{"compound": "In20Sn3N24", "space_group": "P31m", "method": "r²SCAN", "magnetic moment [μB per atom]": 0.00}
{"compound": "double perovskite barium indium niobate", "method": "r²SCAN", "magnetic moment [μB per atom]": 0.00}
{"compound": "SnB3O6", "space_group": "Pa-3", "method": "PBEsol", "magnetic moment [μB per atom]": 0.00}
{"compound": "Ba2Gd2Co6Si6I", "space_group": "I4/mmm", "method": "r²SCAN", "magnetic moment [μB per atom]": 0.00}
{"compound": "BaGeO3", "space_group": "Pnma", "method": "r²SCAN", "magnetic moment [μB per atom]": 0.00}
{"compound": "RbNaIn2O4", "space_group": "R-3m", "method": "r²SCAN", "magnetic moment [μB per atom]": 0.00}
{"compound": "BiTeSe", "space_group": "P-1", "method": "r2SCAN+rVV10", "magnetic moment [μB per atom]": 0.00}
{"compound": "TaMoGaB3", "space_group": "Cmcm", "method": "r²SCAN", "magnetic moment [μB per atom]": 0.00}
{"compound": "LiSbS2", "space_group": "R-3", "method": "HSE06", "magnetic moment [μB per atom]": 0.00}
{"compound": "Sr3C4Te", "space_group": "C2/m", "method": "r²SCAN", "magnetic moment [μB per atom]": 0.00}
{"compound": "TaW17MoS35", "space_group": "Cm", "method": "r2SCAN+rVV10", "magnetic moment [μB per atom]": 0.00}
{"compound": "PbTi15O32", "space_group": "P-4m2", "method": "r²SCAN", "magnetic moment [μB per atom]": 0.00}
{"compound": "Cu7Sb2Te2", "space_group": "P4mm", "method": "r²SCAN", "magnetic moment [μB per atom]": 0.00}
{"compound": "lithium tellurate (Li2TeO4)", "space_group": "R-3c", "method": "r²SCAN", "magnetic moment [μB per atom]": 0.00}
{"compound": "Ba3SnSi3Se", "space_group": "R3c", "method": "r2SCAN+rVV10", "magnetic moment [μB per atom]": 0.00}
{"compound": "Nb2AuC", "space_group": "R-3m", "method": "r²SCAN", "magnetic moment [μB per atom]": 0.00}
{"compound": "Li6Mg5Ni14Cu4Bi16", "space_group": "R-3m", "method": "r²SCAN", "magnetic moment [μB per atom]": 0.00}
{"compound": "BeHf5N3", "space_group": "P3m1", "method": "r²SCAN", "magnetic moment [μB per atom]": 0.00}
{"compound": "hashemite (barium chromate(VI))", "method": "r2SCAN+U", "magnetic moment [μB per atom]": 0.00}
{"compound": "Al2Mo3N6", "space_group": "P6322", "method": "r²SCAN", "magnetic moment [μB per atom]": 0.00}
{"compound": "NbPtAl", "space_group": "P6_3/mmc", "method": "r²SCAN", "magnetic moment [μB per atom]": 0.00}
{"compound": "Ba2CaO2F2", "space_group": "I4/mmm", "method": "r²SCAN", "magnetic moment [μB per atom]": 0.00}
{"compound": "strontium tantalum oxynitride (SrTaO2N)", "space_group": "P2_12_12_1", "method": "HSE06+D3", "magnetic moment [μB per atom]": 0.00}
{"compound": "Mo3SiAs3", "space_group": "P6_3/m", "method": "r2SCAN+rVV10", "magnetic moment [μB per atom]": 0.00}
{"compound": "HfPbB", "space_group": "P-3m1", "method": "revTPSS", "magnetic moment [μB per atom]": 0.00}
{"compound": "LaNd2TaO7", "space_group": "Pnma", "method": "HSE06", "remark": "4f moments left out", "magnetic moment [μB per atom]": 0.00}
{"compound": "RbLa4InTe4", "space_group": "P-3m1", "method": "r2SCAN+rVV10", "magnetic moment [μB per atom]": 0.00}
{"compound": "Nb15Mn16Be", "space_group": "Fm-3m", "method": "r²SCAN", "magnetic moment [μB per atom]": 0.00}
{"compound": "Li2GeSe2S", "space_group": "Cmc2_1", "method": "r2SCAN+rVV10", "magnetic moment [μB per atom]": 0.00}
{"compound": "NiGe2O6", "space_group": "P4_2/mnm", "method": "r2SCAN+rVV10", "magnetic moment [μB per atom]": 0.00}
{"compound": "MgAs2N4", "space_group": "R-3", "method": "r²SCAN", "magnetic moment [μB per atom]": 0.00}
{"compound": "MgBe2F6", "space_group": "Ibam", "method": "HSE06", "magnetic moment [μB per atom]": 0.00}